Computed values

At the optB88-vdW//rev-vdW-DF2 level, the surface reaction ZrBr$_{4}$* + AlI$_{2}$* → AlBrI$_{2}$* + ZrBr$_{3}$* on Al-terminated D0_23-ZrAl$_{3}$(110) (remark: this method puts whole depositions too far uphill) shows a reaction energy (each species adsorbed separately) of 0.46 eV. At the RPBE on r²SCAN+rVV10 geometries level, the short-circuited TiN(111)/Pca2_1-ZrO$_{2}$(001)/TiN(111) heterostructure with each electrode terminated by its Ti plane (8 cation planes thick, rock-salt TiN strained to fit the film, abrupt single-domain model, polarization counted from cubic fluorite, with 1/2 F added for each outermost cation at its top interface, polarized away from the top interface) (remark: not checked against measurements; a band edge is near the Fermi level in r2SCAN+rVV10, so carriers may spill into the film; electrons in the film probably pin an interface's barrier; a band edge is near the Fermi level in r2SCAN+rVV10, so carriers may spill into the film in the reference capacitor; electrons in the film probably pin an interface's barrier in the reference capacitor) shows a shift of the top interface's electron barrier from the stoichiometric interface's of -0.07 eV. According to DFT-PBEsol, the band of the Y-O stretch of O bonded to Mo and Y (mixed with the Mo-Cl stretch of Cl bonded to Mo; one mode per cell) at the reacting site after the step O-H* + MoO2Cl2 → O-MoO2Cl* + HCl on hydroxylated cubic bixbyite Y$_{2}$O$_{3}$(111) at a bridging OH coverage of 3.1 per nm² (1.9 nm² per periodic cell) (remark: not checked against measurements; the product may have lower forms; rough, from few k-points) has an infrared intensity (per cell, summed over both in-plane directions) of 9.3 km/mol. According to harmonic transition-state theory on r²SCAN+rVV10//rev-vdW-DF2, the reaction Ru(CO)4* → Ru(CO)3* + CO* on Al-terminated RuAl(100) precovered with 7.4 CO per nm² (1.07 nm² cell) (remark: the same calculation in rev-vdW-DF2 missed its lab check on clean surfaces' barriers; may be too fast, as any rise to the separated fragments isn't counted) has a log10 of the reaction probability per collision from the gas (300 °C, if the layer doesn't block it) of 0.0.